First-principles data

1. OTi2 [Pbcn]: r2SCAN elastic shear modulus 123 GPa, modulus of elasticity in tension 305 GPa
2. O5P2 [C2/c]: PBEsol elastic shear modulus 96 GPa, modulus of elasticity in tension 240 GPa; vs experimental value: O5P2 (amorphous): shear modulus 12.1 GPa, Young's modulus 31.1 GPa
3. Be4CuSc [Cmmm]: PBEsol elastic shear modulus 88 GPa, modulus of elasticity in tension 211 GPa
4. Sb2Se3 [P21/m]: r2SCAN+rVV10 elastic shear modulus 15.8 GPa, modulus of elasticity in tension 39.5 GPa
5. CaN2Ta [R-3m]: PBEsol elastic shear modulus 158 GPa, modulus of elasticity in tension 380 GPa
6. Mn3Ni5Sn4 [P-3m1]: r2SCAN elastic shear modulus 40 GPa, modulus of elasticity in tension 109 GPa
7. CaLaO2 [R-3m]: r2SCAN elastic shear modulus 69 GPa, modulus of elasticity in tension 174 GPa
8. CrPd2 [Immm]: r2SCAN elastic shear modulus 61 GPa, modulus of elasticity in tension 163 GPa
9. B4CoGd2Ir [P21/m]: r2SCAN+rVV10 elastic shear modulus 115 GPa, modulus of elasticity in tension 282 GPa
10. BeCu2O4 [I41/amd]: r2SCAN+U elastic shear modulus 68 GPa, modulus of elasticity in tension 173 GPa
11. Fe-langasite Ba3Fe3O14Si2Ta: r2SCAN+U elastic shear modulus 40 GPa, modulus of elasticity in tension 105 GPa
12. AlLiS4Si [I-4]: r2SCAN+rVV10 elastic shear modulus 23 GPa, modulus of elasticity in tension 57 GPa
13. O16Po7Th [Fm-3m]: r2SCAN elastic shear modulus 83 GPa, modulus of elasticity in tension 216 GPa
14. Co2O8Pt3 [P4332]: r2SCAN+U elastic shear modulus 44 GPa, modulus of elasticity in tension 121 GPa
15. Li2Cu [Fmmm]: r2SCAN elastic shear modulus 13 GPa, modulus of elasticity in tension 33 GPa
16. Ag6Al4Ge2O12Sr [Cm]: r2SCAN elastic shear modulus 61 GPa, modulus of elasticity in tension 160 GPa
17. GaRe2Se5 [P-1]: r2SCAN+rVV10 elastic shear modulus 21 GPa, modulus of elasticity in tension 55 GPa
18. Ca2Ni3O8 [C2/m]: r2SCAN+U elastic shear modulus 61 GPa, modulus of elasticity in tension 161 GPa
19. GaGeP [P3m1]: r2SCAN elastic shear modulus 57 GPa, modulus of elasticity in tension 138 GPa
20. AlTiN2 [P4/nmm]: r2SCAN+rVV10 elastic shear modulus 226 GPa, modulus of elasticity in tension 536 GPa; vs experimental value: Ti0.5Al0.5N (alloy): Young's modulus 450 GPa (film, approximate, sputtered coating, residual stress -1.5 GPa)
21. GaSbTe [Pnma]: r2SCAN elastic shear modulus 10 GPa, modulus of elasticity in tension 24 GPa
22. CdCu2O4Pt [C2/m]: r2SCAN+rVV10 elastic shear modulus 35 GPa, modulus of elasticity in tension 96 GPa
23. B6NbScTi [P-6m2]: r2SCAN elastic shear modulus 253 GPa, modulus of elasticity in tension 568 GPa
24. GaO4P [I-4]: r2SCAN+rVV10 elastic shear modulus 19 GPa, modulus of elasticity in tension 47 GPa
25. GeN2Ti3 [P63/mmc]: r2SCAN elastic shear modulus 125 GPa, modulus of elasticity in tension 313 GPa
26. GaLu3O9SiSr [P21/c]: r2SCAN elastic shear modulus 68.8 GPa, modulus of elasticity in tension 176 GPa
27. CaIn2MoZr2 [P4/mmm]: PBEsol elastic shear modulus 37 GPa, modulus of elasticity in tension 98 GPa
28. KO3SbSr [P213]: r2SCAN elastic shear modulus 8 GPa, modulus of elasticity in tension 23 GPa
29. Sr2ZrTi(BO3)4 [R-3]: r2SCAN elastic shear modulus 43 GPa, modulus of elasticity in tension 115 GPa
30. Au3Sb4Sc2Y [I-42d]: r2SCAN+rVV10 elastic shear modulus 39 GPa, modulus of elasticity in tension 103 GPa
31. B2CoMn [Pmc21]: r2SCAN elastic shear modulus 154.9 GPa, modulus of elasticity in tension 387 GPa
32. C14 Laves phase Au2K: r2SCAN elastic shear modulus 24 GPa, modulus of elasticity in tension 64 GPa